monoclinic CuIn4 (space group C2/m), neutral N at an interstitial site, 30-atom supercell, In-rich conditions by DFT-PBEsol => E_form 1.2 eV
La2Zn4GaAl3 (space group P-4m2), neutral Zn-on-La antisite, 30-atom cell, from the pure elements by DFT-PBEsol => E_form 4.1 eV
orthorhombic AuAsTe (space group Pnma), neutral As interstitial, 24-atom cell, μ_i = μ_i(pure element) by MACE-MPA-0 (machine-learned potential) => E_form 1.0 eV
rhombohedral YSc2AlN4 (space group R-3m), neutral N vacancy (next to 3 Sc and 3 Y), 32-atom cell, μ_i = μ_i(pure element) by DFT-PBEsol => E_form 3.7 eV
triclinic SrPtAu11 (space group P-1), neutral H at an interstitial site, 26-atom cell, μ_i = μ_i(pure element) by DFT-PBEsol => E_form 0.3 eV
triclinic Bi3SbS2Te4 (space group P1), neutral Bi vacancy (next to 4 S and 2 Te), 30-atom cell, μ_i = μ_i(pure element) by HSE06+D3(BJ) (remark: doubtful: it includes the strain energy of another functional's geometry) => E_form 2.6 eV
tetragonal Y2ScCu3 (space group P4/mmm), neutral Sc vacancy, 24-atom cell, μ_i = μ_i(pure element) by DFT-HSE06 (remark: doubtful: it includes the strain energy of another functional's geometry) => E_form 2.6 eV
HfSeTe, neutral Hf vacancy (next to 4 Se and 2 Te) in a sheet, 27-atom cell, μ_i = μ_i(pure element) by r2SCAN+D3(BJ) => E_form 5.6 eV
tetragonal Ti2W2N3 (space group I4/mmm), neutral Ti vacancy, 35-atom cell, μ_i = μ_i(pure element) by DFT-PBEsol => E_form 3.1 eV
orthorhombic Sc2Ga5Al (space group Pbam), neutral Ga antisite on the Al site, 32-atom cell, μ_i = μ_i(pure element) by DFT-PBEsol => E_form -0.1 eV
SrGe2I6, neutral I vacancy (next to 1 Ge and 2 Sr) in a sheet, 27-atom cell, from the pure elements by DFT-r2SCAN (remark: doubtful: it includes the strain energy of another functional's geometry) => E_form 2.8 eV
cubic YZrMo4 (space group F-43m), neutral Y vacancy, 24-atom cell, μ_i = μ_i(pure element) by DFT-PBEsol => E_form 4.9 eV
tetragonal NbPt12Zn3 (space group P4/mmm), neutral Pt antisite on the Zn site (site 2 of 2), 32-atom cell, μ_i = μ_i(pure element) by PET-MAD-S 1.6 (machine-learned potential) => E_form 1.5 eV
rhombohedral Ta5W2 (space group R-3m), neutral W antisite on the Ta site (next to 7 Ta and 1 W), 28-atom supercell, W-rich conditions by r2SCAN+SOC (remark: doubtful: it includes the strain energy of another functional's geometry) => E_form -0.3 eV
rhombohedral In5Ga2As2Sb5 (space group R3m), neutral Sb antisite on the In site (site 3 of 5), 42-atom cell, μ_i = μ_i(pure element) by DFT (LDA) (remark: doubtful: it includes the strain energy of another functional's geometry) => E_form 1.3 eV
rhombohedral MgSc2MoO6 (space group R3), neutral Sc antisite on the Mo site, 40-atom cell, μ_i = μ_i(pure element) by BEEF-vdW (remark: doubtful: it includes the strain energy of another functional's geometry) => E_form -5.3 eV
monoclinic Mo3Cu4Al4 (space group Cm), neutral Al antisite on the Mo site (site 3 of 3), 33-atom cell, μ_i = μ_i(pure element) by DFT-PBEsol => E_form -0.3 eV
trigonal Ca9Bi3N2 (space group P-3m1), neutral N vacancy, 28-atom cell, μ_i = μ_i(pure element) by DFT-r2SCAN => E_form 4.2 eV
tetragonal RuCo2NiAl4 (space group P4/mmm), neutral Ru vacancy, 32-atom cell, μ_i = μ_i(pure element) by OFR2 (remark: doubtful: it includes the strain energy of another functional's geometry) => E_form 1.9 eV
tetragonal CdHg2S3 (space group I-4m2), neutral Hg vacancy, 30-atom cell, μ_i = μ_i(pure element) by r2SCAN+D3(BJ) (remark: doubtful: it includes the strain energy of another functional's geometry) => E_form 3.0 eV
orthorhombic PdAu2Ag5 (space group Pbam), neutral Pd antisite on the Au site, 32-atom cell, μ_i = μ_i(pure element) by r2SCAN+SOC (remark: doubtful: it includes the strain energy of another functional's geometry) => E_form 0.0 eV
tetragonal Ga2Al3Sb5 (space group I-4m2), neutral Ga vacancy, 30-atom cell, μ_i = μ_i(pure element) by DFT-HSE06 (remark: doubtful: it includes the strain energy of another functional's geometry) => E_form 3.3 eV
Mg3ZnO4 (space group C2/m), neutral Mg vacancy (site 3 of 3), 32-atom cell, from the pure elements by WC (remark: doubtful: it includes the strain energy of another functional's geometry) => E_form 8.4 eV
triclinic Rh2CuAgAl8 (space group P-1), neutral Cu antisite on the Al site (site 2 of 4), 24-atom cell, μ_i = μ_i(pure element) by N12 (remark: doubtful: it includes the strain energy of another functional's geometry) => E_form -0.3 eV
monoclinic Au4Cu3In (space group C2/m), neutral Au antisite on the In site, 32-atom cell, μ_i = μ_i(pure element) by optB86b-vdW (remark: doubtful: it includes the strain energy of another functional's geometry) => E_form 0.4 eV
monoclinic Zr4NbCN4 (space group Cm), neutral C interstitial, 30-atom cell, μ_i = μ_i(pure element) by DFT-r2SCAN (remark: doubtful: the cells may differ in a second way, such as a distortion that only some of them made, so their differences needn't come from the stated change) => E_form 4.1 eV
tetragonal BeH2 (space group I-42d), neutral Be vacancy, 48-atom supercell, Be-rich conditions by DFT-r2SCAN => E_form 2.6 eV
tetragonal AgBiOSe (space group P4/nmm), neutral Ag interstitial, 32-atom cell, μ_i = μ_i(pure element) by DFT-r2SCAN => E_form 2.1 eV
monoclinic PdNi7Ge2Si6 (space group Pm), neutral Ge interstitial, 32-atom cell, μ_i = μ_i(pure element) by MACE-MPA-0 (machine-learned potential) => E_form 3.0 eV
rhombohedral Ga2B5P6Sb (space group R3m), neutral Sb antisite on the Ga site (3-fold site), 42-atom cell, μ_i = μ_i(pure element) by DFT-HSE06 (remark: doubtful: it includes the strain energy of another functional's geometry) => E_form 3.3 eV
monoclinic ScGa4Al3N8 (space group Cm), neutral Ga vacancy (site 4 of 4), 32-atom cell, μ_i = μ_i(pure element) by DFT (LDA) (remark: doubtful: it includes the strain energy of another functional's geometry) => E_form 8.1 eV
tetragonal CuIn2 (space group I41/acd), neutral In antisite on the Cu site, 24-atom supercell, Cu-rich conditions by PET-OMat-S (machine-learned potential) => E_form 0.8 eV